Computed values

monoclinic hafnium dioxide, pair made of substitutional In on the Hf site and substitutional Ti on the Hf site (InHf–TiHf), in its lowest form at each charge
functional: hybrid DFT (HSE06)
remark: not checked against measurements
relaxation volume (charge -1, Fermi level at the valence band top): -1.0 Å³
relaxation volume (charge -1, Fermi level at the conduction band bottom): -1.1 Å³
slope of the formation energy with tensile biaxial strain in the (001) plane (charge -1, Fermi level at the valence band top): 41 meV/%
slope of the formation energy with tensile strain under uniaxial stress along [100] (charge -1, Fermi level at the valence band top): -28 meV/%

zinc-blende gallium(III) arsenide, substitutional Na on the Ga site (NaGa), in its lowest form at each charge
functional: DFT (r2SCAN)
relaxation volume (charge -2, Fermi level at the valence band top): 14.2 Å³
relaxation volume (charge -2, Fermi level at the conduction band bottom): -21.3 Å³
slope of the formation energy with tensile biaxial strain in the (001) plane (charge -2, Fermi level at the valence band top): -73 meV/%
slope of the formation energy with tensile strain under uniaxial stress along [110] (charge -2, Fermi level at the valence band top): -36 meV/%

θ-aluminium oxide, Ta interstitial defect (Ta_i), in the lowest form on its migration path
functional: hybrid DFT (HSE06)
remark: a rival form or path lies close; not checked against measurements
relaxation volume (charge +2, Fermi level at the valence band top): 23.0 Å³
relaxation volume (charge +2, Fermi level at the conduction band bottom): 37.6 Å³

4H-carborundum, pair made of substitutional As on the Si site and substitutional S on the C site (AsSi–SC), in its lowest form at each charge
functional: hybrid DFT (HSE06)
remark: not checked against measurements
relaxation volume (charge +1, Fermi level at the valence band top): 14.4 Å³
relaxation volume (charge +1, Fermi level at the conduction band bottom): 14.8 Å³
slope of the formation energy with tensile biaxial strain in the (001) plane (charge +1, Fermi level at the valence band top): -365 meV/%
slope of the formation energy with tensile strain under uniaxial stress along [100] (charge +1, Fermi level at the valence band top): -144 meV/%

wurtzite aluminium nitride, pair made of substitutional Y on the Al site and substitutional Zr on the Al site (YAl–ZrAl), in its lowest form at each charge
functional: DFT (r2SCAN)
remark: not checked against measurements
relaxation volume (charge -1, Fermi level at the valence band top): 23.2 Å³
relaxation volume (charge -1, Fermi level at the conduction band bottom): 16.5 Å³
slope of the formation energy with tensile biaxial strain in the (001) plane (charge -1, Fermi level at the valence band top): -746 meV/%
slope of the formation energy with tensile strain under uniaxial stress along [100] (charge -1, Fermi level at the valence band top, minimum over orientations): -277 meV/%
slope of the formation energy with tensile strain under uniaxial stress along [100] (charge -1, Fermi level at the valence band top, maximum over orientations): -260 meV/%